{"formula": "gas-phase dissociative ionization e⁻ + Li(MeCp) → Li⁺ + MeCp + 2 e⁻", "xc": "r2SCAN-D4//ωB97X-D3(BJ)", "remark": "not checked against measurements", "thermochemical threshold energy at 0 K [eV]": 8.67}
{"formula": "gas-phase ion-pair formation e⁻ + ZrCl3(dmp) → ZrCl2(dmp)⁺ + Cl⁻ + e⁻", "case": "dmp: 3-dimethylaminopropyl", "xc": "B2GP-PLYP-D3(BJ)//ωB97X-D3(BJ)", "remark": "not checked against measurements", "thermochemical threshold energy at 0 K [eV]": 7.00}
{"formula": "polar dissociation of an isolated VF5 molecule to VF4⁺ and F⁻ by electron impact", "xc": "r2SCAN-D4//ωB97X-D3(BJ)", "remark": "not checked against measurements", "thermochemical threshold energy at 0 K [eV]": 10.01}
{"formula": "gas-phase dissociative ionization e⁻ + SnMeF2 → SnF2 + CH3⁺ + 2 e⁻", "xc": "B2GP-PLYP-D3(BJ)//ωB97X-D3(BJ)", "remark": "not checked against measurements", "thermochemical threshold energy at 0 K [eV]": 10.44}
{"formula": "dissociative attachment process e + SnF3(OH) → F + SnF2(OH)⁻ in the gas phase", "xc": "r2SCAN-D4//ωB97X-D3(BJ)", "remark": "not checked against measurements", "thermochemical threshold energy at 0 K [eV]": 0.96}
{"formula": "gas-phase dissociative ionization e⁻ + Mo(CO)2(PMe3) → Mo(CO)2⁺ + PMe3 + 2 e⁻", "xc": "PBE0-D3(BJ)//ωB97X-D3(BJ)", "remark": "not checked against measurements", "thermochemical threshold energy at 0 K [eV]": 9.59}
{"formula": "the gas-phase dissociative ionization e⁻ + Te(vinyl)2 → Te(vinyl) + C2H3⁺ + 2 e⁻", "xc": "CCSD(T)//ωB97X-D3(BJ)", "remark": "not checked against measurements", "thermochemical threshold energy at 0 K [eV]": 11.23}
{"formula": "fragmentation of gaseous Zr(SiCl3)Cl3 into ZrCl3 and SiCl3⁻ upon electron capture", "xc": "PBE0-D3(BJ)//ωB97X-D3(BJ)", "remark": "not checked against measurements", "thermochemical threshold energy at 0 K [eV]": -0.37}
{"formula": "gas-phase dissociative electron attachment e⁻ + MoEtCl4 → MoCl4 + C2H5⁻", "xc": "B2GP-PLYP-D3(BJ)//ωB97X-D3(BJ)", "remark": "not checked against measurements", "thermochemical threshold energy at 0 K [eV]": 1.41}
{"formula": "gas-phase dissociative electron attachment e⁻ + In(CH2tBu)Cl2 → In(CH2tBu)Cl⁻ + Cl", "xc": "PBE0-D3(BJ)//ωB97X-D3(BJ)", "remark": "not checked against measurements", "thermochemical threshold energy at 0 K [eV]": 1.90}
{"formula": "gas-phase dissociative electron attachment e⁻ + GeMe(NH2)3 → GeMe(NH2)2 + NH2⁻", "xc": "CCSD(T)//ωB97X-D3(BJ)", "remark": "not checked against measurements", "thermochemical threshold energy at 0 K [eV]": 3.11}
{"formula": "dissociative attachment process e + SF3 → F + SF2⁻ in the gas phase", "xc": "PBE0-D3(BJ)//ωB97X-D3(BJ)", "remark": "not checked against measurements", "thermochemical threshold energy at 0 K [eV]": 1.02}
{"formula": "gas-phase ion-pair formation e⁻ + SbEt3 → SbEt2⁻ + C2H5⁺ + e⁻", "xc": "PBE0-D3(BJ)//ωB97X-D3(BJ)", "remark": "not checked against measurements", "thermochemical threshold energy at 0 K [eV]": 9.54}
{"formula": "gas-phase dissociative ionization e⁻ + AlHMe → AlMe + H⁺ + 2 e⁻", "xc": "B2GP-PLYP-D3(BJ)//ωB97X-D3(BJ)", "remark": "not checked against measurements", "thermochemical threshold energy at 0 K [eV]": 15.52}
{"formula": "dissociative electron attachment to gas-phase SnF4(THF) yielding F and SnF3(THF)⁻ as a loosely bound ion–neutral complex", "case": "thf: tetrahydrofuran", "xc": "B2GP-PLYP-D3(BJ)//ωB97X-D3(BJ)", "remark": "not checked against measurements", "thermochemical threshold energy at 0 K [eV]": 0.99}
{"formula": "the gas-phase dissociative electron attachment e⁻ + FeH → Fe + H⁻", "xc": "ωB97M-V//ωB97X-D3(BJ)", "remark": "not checked against measurements", "thermochemical threshold energy at 0 K [eV]": 1.30}